Calculated properties

[a mean-field microkinetic model on optB88-vdW//rev-vdW-DF2 (worse than guessing on published processes)] thermal ALD of MoSi2 with MoCl5 precursor followed by Si2H6 co-reactant on MoSi2(10-11) (hexagonal phase, Si termination), doses: 10 Pa for 2 s then 100 Pa for 10 s, with 5 s purges (remark: this model missed its lab check; some by-products' volatility is assumed; saturation is unsure, as dense layers rebuild the surface; etching; that may be false, as this functional puts deposition too far uphill; the amount may depend on the film's assumed reach): net growth per cycle of molybdenum at a deposition temperature of 300 °C = -0.45 atoms/nm², net growth per cycle of silicon at a deposition temperature of 300 °C = -0.90 atoms/nm²
[a mean-field microkinetic model on r2SCAN+rVV10//rev-vdW-DF2 (worse than guessing on published processes)] Mo(CO)6/NH3/H2 thermal ALD of Mo2N on Mo/N-terminated β-Mo2N(001), doses: 10 Pa for 2 s then 100 Pa for 10 s then 100 Pa for 10 s, with 5 s purges (remark: this model missed its lab check; the model lacks some of a nitride's states, so a lack of growth may be false; growth from the precursor alone may be false; the model has no sink for the precursor's carbon, so any that stays limits growth; saturation is unsure, as dense layers rebuild the surface; unlimited, CVD-like growth from an endless supply of gas, off the film's composition, with solid C favoured; the amount may depend on the film's assumed reach): net growth per cycle of molybdenum at a deposition temperature of 300 °C = 32 atoms/nm², net growth per cycle of nitrogen at a deposition temperature of 300 °C = 32 atoms/nm², net growth per cycle of molybdenum at a deposition temperature of 400 °C = 5900 atoms/nm², net growth per cycle of nitrogen at a deposition temperature of 400 °C = 5900 atoms/nm²